Calculated properties

r²SCAN on r²SCAN+rVV10 geometries predicts that a surface W atom (bonded to H and 10 W; level with the adsorbate-free surface's top heavy atom; one of 2 alike) beside reacted PhSH (split into C6H5S (on W) and H (on W)) on adsorbate-free W (110) facet (θ = 0.88 nm⁻²) (remark: other products may be lower) has an initial-state Bader charge of W (no core hole) of 0.14 e, a Q_Bader of W (final state, incl. core-hole charge) of -0.45 e and a spread of the W 4f7/2 initial-state shifts across like atoms (highest minus lowest) of 0.11 eV.